At the rev-vdW-DF2 on r2SCAN+rVV10 geometries level, the reaction Si-O + H2S → Si-SH + H-O of one molecule with one Si-O bond in amorphous phosphosilicate with a 1:8 phosphorus-to-silicon atom ratio (represented by Si32P4O74) (one representative site, d(Si–O) = 1.62 Å, ∠Si–O–Si = 141°, attacked Si bound to 4 O, leaving O to 2 Si) (remark: not checked against measurements; the glass is a bond-switching model) shows an energy of the molecular precursor state relative to the gas-phase molecule plus the empty glass of 0.60 eV.